DFT (r2SCAN) run on CrRuRh4 (C2/m) finished: plasma frequency = 5.79 eV, rms Fermi velocity = 4.52 ×10⁵ m/s, resistivity times mean free path = 7.35 ×10⁻¹⁶ Ω m², lowest plasma frequency = 5.51 eV, highest plasma frequency = 6.24 eV, resistivity times mean free path along best axis = 6.63 ×10⁻¹⁶ Ω m²
DFT (r2SCAN) run on LaNiRhAsP (P4/nmm) finished: plasma frequency = 2.75 eV, rms Fermi velocity = 4.03 ×10⁵ m/s, resistivity times mean free path = 29.9 ×10⁻¹⁶ Ω m², lowest plasma frequency = 2.33 eV, highest plasma frequency = 2.94 eV, resistivity times mean free path along best axis = 24.2 ×10⁻¹⁶ Ω m²